Computed values

crystal; space group; system; functional; remark; result; experiment
baddeleyite-type TiO₂; -; -; DFT (r2SCAN); doubtful: it includes the strain energy of another functional's geometry; E_form -3.30 eV per atom; TiO2 (rutile, P42/mnm): formation enthalpy -945 kJ/mol, or -3.26 eV/atom (298.15 K)
CSi7; P-4m2; neutral Si vacancy (site 2 of 4), 32-atom cell; DFT (PBE); doubtful; DOS within ~0.4 eV of EF 0.153 states/eV per atom; -
monoclinic FeMoSi₂; P2₁, no. 4; -; MACE-MPA-0 (machine-learned potential); without LO-TO splitting; maximum zone-center phonon frequency (no LO-TO splitting) 398 cm⁻¹; -
orthorhombic WMoSi₄; Imma, no. 74; (110) slab, d_slab = 5.9 Å; r2SCAN+SOC; doubtful: it includes the strain energy of another functional's geometry; E_surf 2.52 J m⁻²; -
trigonal VSiC₂; P3m1, no. 156; B replacing Si (B_Si) (site 2 of 2), 1-in-8 replacement; DFT (r2SCAN); -; "unit-cell parameter a 3.096 Å; c 10.27 Å; average nearest-neighbor distance at the 4-coordinate dopant site 1.770 Å; volumetric strain based on volume per atom -2.116 %"; -
anatase-type ZrO₂; -; (110) slab, d_slab = 7.1 Å; CHGNet 0.3.0 (machine-learned potential); -; E_surf 1.33 J m⁻²; ZrO2 (amorphous): mean surface energy 0.5 J/m² (surface in air, drop solution calorimetry)
monoclinic HfSnS₂Se₂; Pm, no. 6; -; MACE-MPA-0+D3(BJ) (machine-learned potential); -; bulk elastic modulus 33 GPa; -
tetragonal Al₂GaAs₃; I4̄m2, no. 119; (100) slab, d_slab = 6.0 Å; DFT (PBEsol); -; ionisation energy 5.27 eV; -